Compound & Case & Theory & Remark & Quadrupole coupling C_Q of ¹⁷O [MHz] & Field-gradient asymmetry η \\
\hline
amorphous InGaZnO4 of low density (5.24 g/cm³) & O atom (bonded to 2 In, 1 Ga and 1 Zn at 1.93 to 2.28 Å), defect-free, quenched sample 4 & r2SCAN meta-GGA & such values missed their lab check; a learned potential made the glass & -1.64 & 0.08 \\